Calculated properties

Formula  Symmetry  System  Theory  Remark  Result
tetragonal Ru2Al3  #139  platinum at the aluminum position (Pt_Al), lowest-energy inequivalent site, rich limits bounded by the elemental phases or spontaneous vacancy formation, competing compounds not considered  PBEsol on r2SCAN geometries  not checked against measurements  solution energy (Ru-rich, Pt from bulk Pt) 0.25 eV; solution energy (Al-rich, Pt from bulk Pt) 1.37 eV
Mg substituting for Ru at the Σ3 (111)[1-10] symmetric tilt grain boundary in RuAl with the CsCl structure  -  solute coverage of one atom per 0.62 nm²  GGA-PBEsol  not checked against measurements; the fracture surfaces are metastable  Rice-Wang change in the work of separation per solute atom (negative if embrittling) (solute at its most stable site on either fracture surface) -2.87 eV
borosilicate glass (Si30B8O72 model, Si:B = 15:4)  -  one H2O molecule, solute at rest in its lowest-energy site in one amorphous cell, centred 2.04 Å from the nearest atom of the solute-free host, minimum solute–host separation r(O–B) = 1.63 Å  r2SCAN+rVV10  the glass is a bond-switching model  harmonic wavenumber of the guest with the glass held still (7th highest mode) 450 cm-1; harmonic wavenumber of the guest with the glass held still (8th highest mode) 300 cm-1; harmonic wavenumber of the guest with the glass held still (9th highest mode) 280 cm-1
indium zinc oxide (amorphous, 1 In per 2 Zn)  -  O atom (bonded to 3 In and 1 Zn; 2.97 Å from the defect) at interstitial H (charge -1; as H on metal; nearest metals Zn at 1.9 Å, In at 1.9 Å, Zn at 1.9 Å, Zn at 3.2 Å and Zn at 3.2 Å)  r²SCAN  such values missed their lab check; a learned potential made the glass; usually not the lowest form at this charge; includes a lasting rearrangement of the glass  quadrupole coupling C_Q of ¹⁷O 3.51 MHz; field-gradient asymmetry η 0.75
Mo–O bond cleavage in MoO2(OH)-OMoO2OH (a cluster model of MoO3) by F⁻ in aqueous solution  -  extra explicit waters: 6, etchant: 1 M, path: new group binds to the metal first  ωB97M-V/SMD//B3LYP-D4  this method missed its lab check; includes the metal's uptake of water; the metal may hold too few waters; forms with a further bridge, which can be much lower, were left out  electronic energy of the reactant complex relative to the separated reactants -112.1 kJ/mol; electronic energy of the first transition state relative to the separated reactants (Mo-F forms and H transfer) -88.1 kJ/mol; electronic energy of the intermediate relative to the separated reactants (with the bond whole and a new group other than water on the metal) -143.3 kJ/mol; electronic energy of the product complex relative to the separated reactants -115.1 kJ/mol
gaseous Se(NEtMe)(OH)  -  name: (ethylmethylamido)(hydroxo)selenium  G0W0@ωB97X-D3(BJ)//ωB97X-D3(BJ)  not checked against measurements  binding energy of occupied level 15 (counted from the highest, with levels of like energy grouped) 21.4 eV; binding energy of occupied level 16 (counted from the highest, with levels of like energy grouped) 22.8 eV; binding energy of occupied level 17 (counted from the highest, with levels of like energy grouped) 24.2 eV; binding energy of occupied level 18 (counted from the highest, with levels of like energy grouped) 28.4 eV; binding energy of occupied level 19 (counted from the highest, with levels of like energy grouped) 30.9 eV
reaction Mo(CH2CHCH2)Cp(CO)2* → Mo(CH2CHCH2)(CO)2* + (Cp)* on Mo(321) precovered with 10.8 H per nm²  -  1.67 nm² of surface per periodic cell  harmonic transition-state theory on optB88-vdW//rev-vdW-DF2  the same calculation in rev-vdW-DF2 missed its lab check on clean surfaces' barriers; an adsorbate's ring lies on the surface, and has nearly left its metal; the barrier may be too high, as the path starts above the reactants' lowest state; may be too fast, as any rise to the separated fragments isn't counted  log10 of the forward rate constant in s⁻¹ (200 °C) 10.4; log10 of the forward rate constant in s⁻¹ (300 °C) 11.0; log10 of the forward rate constant in s⁻¹ (400 °C) 11.5
HCl* dissociation into Cl* and H* on N-precovered, Si-terminated tetragonal WSi2(112) (7.2 N/nm²)  -  1.24 nm² of surface per periodic cell  rev-vdW-DF2  this method missed its lab check on clean surfaces' barriers; the surface itself rearranges; an adsorbed state may be short-lived; the saddle has no imaginary mode on a rigid slab  activation barrier from the adsorbed reactant 0.11 eV
hydroxylated rutile SnO2(110) at terminal and bridging OH coverages of 4.7 and 4.7 per nm²  -  reaction O-H* + O-Sn(OH)3* → (O)2Sn(OH)2* + H2O (condensation; following O-H* + SnCl4 → O-SnCl3* + HCl and then O-SnCl3* + H2O → O-SnCl2(OH)* + HCl and then O-SnCl2(OH)* + H2O → O-SnCl(OH)2* + HCl and then O-SnCl(OH)2* + H2O → O-Sn(OH)3* + HCl; the grafted Sn is bonded to one O and one OH of the surface), cell cross-section 1.29 nm² parallel to the surface  ωB97M-V//r2SCAN+rVV10  not checked against measurements; sensitive to the slab's thickness  reaction energy (to the separated products) 1.25 eV; reaction energy (to the separated products, at the best site found) 1.02 eV; reaction energy (to the adsorbed products, before desorption) 0.09 eV; desorption energy of the gaseous product 1.16 eV
amorphous indium gallium zinc oxide with an atomic ratio of In:Ga:Zn = 1:1:2  -  In atom (bonded to 6 O; 2.88 Å from the defect) at interstitial H (charge +1; as a hydroxyl; nearest metals Ga at 2.4 Å, Zn at 2.5 Å, Ga at 2.7 Å, Zn at 2.8 Å and In at 2.9 Å)  r²SCAN  not checked against measurements; a learned potential made the glass; without the cell's charged background, about 0.2 eV higher per unit of positive charge; with the core hole its sign may differ  initial-state In 1s binding-energy shift (relative to its element's mean in the defect-free film) 0.09 eV; initial-state In 1s binding-energy shift (relative to the same atom without the defect) 0.47 eV
reaction of Hf(N(CH3)2)4 with Si2H6 in the gas phase to give HfH(N(CH3)2)3 and CH3N(CH3)SiH2SiH3  -  -  PW6B95-D3(BJ)//ωB97X-D3(BJ)  not checked against measurements  reaction enthalpy at 298 K 53.3 kJ/mol
diffusion of the O self-interstitial along the Σ13 (510)[001] symmetric tilt grain boundary in rock-salt MgO  -  with charge 0  HSE06  the same calculation in r2SCAN missed its lab check; not relaxed in its magnetic state; a lower path may exist  migration barrier (along [001]) 1.77 eV; migration barrier in the easiest direction minus the bulk's 0.23 eV; migration barrier in the easiest direction minus the bulk's, plus the segregation energy -1.90 eV
quartz-type GeO2  -  diffusion of interstitial iron, path: the lowest for long-range travel along one line, charge +3  r²SCAN  the supercell may bias an open shell's anisotropy; not checked against measurements  migration barrier at a hydrostatic volume change of -1.5% 0.402 eV; migration barrier at a hydrostatic volume change of +1.5% 0.375 eV; migration barrier at -2% biaxial strain in the (001) plane 0.459 eV; migration barrier at +2% biaxial strain in the (001) plane 0.282 eV; migration barrier at -1% strain under uniaxial stress along [100] in the most favourable orientation 0.392 eV; migration barrier at +1% strain under uniaxial stress along [100] in the most favourable orientation 0.365 eV
Cl-covered Rh(111) at a coverage of 16.1 Cl atoms/nm², starting from the clean surface  -  simulation cell with a 0.75 nm² cross-section parallel to the surface  r2SCAN+rVV10  a rebuilt layer, which a real surface needn't reach; r2SCAN+rVV10's magnetism here may be an artefact  number of broken back bonds in the cell 17
tetragonal IrO2  #136  rhodium diffusing by the vacancy mechanism, substituting for Ir, as a complex with a vacant Ir site  RPBE on r2SCAN geometries  not checked against measurements; activation energies built on it missed their lab check  migration barrier (along [1-10]) 3.91 eV; upper bound on the migration barrier (within the (001) plane) 4.05 eV; upper bound on the migration barrier (in all three dimensions) 4.15 eV; top of the highest hop in which the guest moves (above the lowest guest-vacancy pair) 3.55 eV
phosphorus on the indium site near the Al2O3/InP(001) interface (In-terminated InP)  -  3.0 Å deep in InP, measured from interface 1 (upper cation-terminated (001) face of InP against Al2O3), 4 P neighbours  r²SCAN  one site in one model; includes a wider rearrangement of the stack; not converged with the cell's size; the same calculation in HSE06 missed its lab check  effective correlation energy U (charge +1) -0.62 eV; effective correlation energy U (charge 0) 1.54 eV
cubic Cu  #225  solute element Ge at the (111)-oriented free surface, unreconstructed stepped (332) surface, 11.7 Å wide terraces, close-packed B steps with triangular microfacets, decorated with one Ge adatom every 7.6 Å along the edge  GGA-PBEsol  -  height above the unrelaxed step edge -0.13 Å; offset from the unrelaxed step edge towards the lower terrace 2.05 Å; shortest Ge-Cu distance 2.45 Å
shorted metal-ferroelectric-metal structure of Pca2_1 Hf0.5Zr0.5O2(001) with O-terminated RuO2(100) as top and bottom electrodes  -  8 cation planes thick, ordered alloy, rutile RuO2 strained to fit the film, abrupt single-domain model, polarization counted from cubic fluorite, with 1 O removed for each outermost cation at its top interface  TASK on r2SCAN+rVV10 geometries  not checked against measurements; an electrode reconstructed; sensitive to spin; such voltages were far off in lab checks, mostly with the wrong sign  built-in voltage (top electron barrier minus bottom, at zero displacement field) -0.58 V
O interstitial in the interfacial region of amorphous Al2O3 on the (-201) surface of β-Ga2O3  -  3.1 Å into the amorphous Al2O3 from interface 1, bonded to 2 Al + 1 O at charge +2, bonded to 3 Al at charge -2, Fermi level at the VBM of β-Ga2O3, against O2 molecules  HSE06  one site in one model; its depth differs with its charge; not checked against measurements  formation energy (charge +2) -1.87 eV; formation energy (charge +1) -0.80 eV; formation energy (charge -1) 4.68 eV
the aqueous conversion of [Ce(CH3O3S)(H2O)8]²⁺ (tricapped trigonal prismatic, doublet, ligand bound by 1 sulfuryl O) to [Ce(CH3O3S)(H2O)7]²⁺ (tricapped trigonal prismatic, doublet, ligand bound by 2 sulfuryl O)  -  balanced by liquid water; ligand, in any protonation state: methanesulfonate  r2SCAN-D4/SMD//B3LYP-D4 with no outer waters  not checked against measurements; Ce's f orbital was held fixed, which can move it by several kJ/mol  standard Gibbs energy change at 25 °C -0.6 kJ/mol
NbN  P-6m2, no. 187  silver dopant on a nitrogen site, element-rich limits at μ_i = μ_i(pure element) or where a vacancy formation energy reaches zero, other compounds neglected  RPBE on r2SCAN geometries  not checked against measurements  solution energy (Nb-rich, Ag from bulk Ag) 8.74 eV; solution energy (N-rich, Ag from bulk Ag) 10.65 eV
hydroxylated α-Al2O3(0001) surface with 15.3 bridging OH groups per nm²  -  band of the O-H stretch of hydrogen-bonded OH bonded to two Al (one mode per cell) at the reacting site before the step O-H* + O-SiMe2(NMe2)* → (O)2SiMe2* + HNMe2 (earlier: SiMe2(NMe2)2 binds at O-H and loses NMe2 as HNMe2), cell covering 1.4 square nanometres  GGA-PBEsol  such values missed their lab check in r2SCAN+rVV10  harmonic wavenumber 2925 cm-1
monoclinic TaS3  #12  structure optimized with r2SCAN, axes chosen so that a > c > b  PBEsol + Boltzmann transport with a constant mean free path  the same calculation in r2SCAN missed its lab check; without dispersion, so weakly bound layers or chains may lie too far apart; the mean Hall coefficient's sign depends on the scattering that is assumed; may not be converged; so anisotropic that a polycrystal's value can lie far from the mean; numerically unsure, as it hardly conducts in one direction  apparent carrier density from the size of the mean Hall coefficient at 295 K 0.603 ×10²² cm⁻³
O-precovered Ru(0001) (0.25 ML, hcp sites, 2×2)  -  surface Ru atom (bonded to O and 9 Ru, and to S of the adsorbate; 1.1 Å below the adsorbate-free surface's top heavy atom; one of 3 alike) beside adsorbed atomic S, adsorption density 0.99 nm⁻²  r2SCAN ΔSCF on r2SCAN+rVV10 geometries  -  core-level Ru 3d5/2 binding energy (from the Fermi level, calibrated to one measured line) 280.21 eV; core-level Ru 3d5/2 binding-energy shift (relative to the substrate's own line) 0.22 eV; initial-state part of the Ru 3d5/2 shift (relative to the substrate's own line) 0.22 eV; final-state (screening) part of the Ru 3d5/2 shift (relative to the substrate's own line) 0.00 eV